Simulation summary

| formula | space group | theory | result |
|---|---|---|---|
| Y3Mg3Rh2Pt | P-62m | r²SCAN | volume 20.8 Å³ per atom |
| Au2 Pu1 Zn3 | P6/mmm | r²SCAN | sizes of spin moments (with spin-orbit coupling, Pu) 4.93 μB; net spin moment (with spin-orbit coupling) 5.77 μB per formula unit |
| Mn3OF5 | P1 | r²SCAN+U | distance to the next valence band of its spin 0.07 eV |
| Mg1 O5 Ti2 | Cmcm | r²SCAN with spin–orbit coupling | valence spin splitting 0.00 meV; valence spin splitting coefficient α 0.00 eV Å; conduction spin splitting 0.00 meV; conduction spin splitting coefficient α 0.00 eV Å |
| Ba8As3PCl4 | R-3m | r²SCAN+rVV10 shifted to the HSE06 gap | refractive index at 589 nm (across c) 2.69; refractive index at 589 nm (along c) 2.72 |
| Au1 Rb1 S1 Se2 | C2/c | r²SCAN+rVV10 | formation energy -0.49 eV per atom |
| Ba12Sr3Mg | P4/mmm | r²SCAN | magnetisation 0.002 T; spin polarisation at Fermi level 13 % |
| Ni5 Sn7 | I4mm | r²SCAN | mean Bader basin volume (Ni) 13.9 Å³; mean Bader basin volume (Sn) 21.1 Å³ |
| La1 Mg1 Y2 | P4/mmm | r²SCAN | elastic constant (C11) 58.3 GPa; elastic constant (C12) 11.8 GPa; elastic constant (C13) 34.3 GPa; elastic constant (C33) 44.3 GPa; elastic constant (C44) 40.2 GPa; elastic constant (C66) 32.9 GPa |
| Tb2PtAl6Si4 | R-3m | r²SCAN | formation energy -0.59 eV per atom |
| Ag1 Li2 S4 V1 | P4̄2m | r²SCAN+rVV10 | volume 25.2 Å³ per atom |
| Au1 Ca2 In8 | P4/mmm | r²SCAN | colour CIELAB (L*) 90; colour CIELAB (a*) 1; colour CIELAB (b*) 1; colour CIELAB (C*) 2 |
| Mn2 Pd1 Te4 | Fd3̄m | r²SCAN+rVV10 | mean Bader basin volume (Mn) 12.6 Å³; mean Bader basin volume (Pd) 23.9 Å³; mean Bader basin volume (Te) 32.6 Å³ |
| SnP | I4mm | r²SCAN | interband ε2 (3 eV) 22; interband ε2 (5 eV) 10 |
| Lu1 Nb1 O6 Ra2 | Fm3̄m | r²SCAN shifted to the HSE06 gap | refractive index at long wavelengths 2.10; electronic permittivity 4.39; refractive index at 589 nm 2.15; Abbe number 30; onset of direct absorption at 1 per μm 4.54 eV; theoretical onset above band gap 0.02 eV |
| Mg5 Sc1 | Cmmm | r²SCAN | shear modulus 17.5 GPa; Young's modulus 46.2 GPa; Poisson ratio 0.32; density 2.02 g/cm³; hydrostatic bulk modulus 43.0 GPa; universal anisotropy index 24 |